{"formula": "Sc₂MgZr₅", "sg": "#38", "xc": "DFT-r2SCAN", "single-crystal elastic constant C11 [GPa]": 122, "single-crystal elastic constant C12 [GPa]": 51.1, "single-crystal elastic constant C13 [GPa]": 44.7, "single-crystal elastic constant C22 [GPa]": 126, "single-crystal elastic constant C23 [GPa]": 54.5, "single-crystal elastic constant C33 [GPa]": 128}